Formula, Space group, System, Functional, Remark, Result
TiNbCN, R3m, "(11-20) facet, slab thickness = 7.7 Å", PBEsol, -, N(E) within ~0.2 eV of E_F 0.463 states/eV per atom
TiTaCoAl₃, Amm2, "(010) facet, slab thickness = 3.7 Å", PBEsol, -, N(E) within ~0.2 eV of E_F 1.033 states/eV per atom
L12 AlFe₃, -, "(111) facet, slab thickness = 10.4 Å", r2SCAN+rVV10, -, N(E) within ~0.2 eV of E_F 0.584 states/eV per atom; spin polarization near the Fermi level -66.82 %; maximum local spin moment 2.703 Bohr magnetons
PdSn₄, Ccce, "(110) facet, slab thickness = 5.6 Å", PBEsol, -, N(E) within ~0.2 eV of E_F 0.378 states/eV per atom
BaCoFeAs₂, I-4m2, -, PBEsol, -, N(E) within ~0.2 eV of E_F 0.555 states/eV per atom
γ-MoC, P-6m2, "(11-20) surface, 8.7 Å film", PBEsol, -, N(E) within ~0.2 eV of E_F 0.458 states/eV per atom
Mg₂Ag, -, "slab model of the (001) surface, thickness t ≈ 10 Å", PBEsol, -, N(E) within ~0.2 eV of E_F 0.321 states/eV per atom
RuGeO4, Cmmm, "(010) surface, 9.5 Å film", PBEsol, -, N(E) within ~0.2 eV of E_F 0.589 states/eV per atom
AuGa, Pnma, "(100) facet, slab thickness = 12.4 Å", PBE, -, N(E) within ~0.2 eV of E_F 0.314 states/eV per atom
FeCrSi₂, P2₁, "(001) facet, slab thickness = 13.5 Å", PBE, -, N(E) within ~0.2 eV of E_F 0.757 states/eV per atom; spin polarization near the Fermi level -9.06 %; maximum local spin moment 1.888 Bohr magnetons
HfWN₂, P-6m2, "(11-20) facet, slab thickness = 4.4 Å", PBEsol, -, N(E) within ~0.2 eV of E_F 0.778 states/eV per atom
rhombohedral Bi, R-3m, "(0001) surface, 11.5 Å film", PBE, "doubtful: the k-mesh, or the interpolation on it, may be too coarse", N(E) within ~0.2 eV of E_F 0.093 states/eV per atom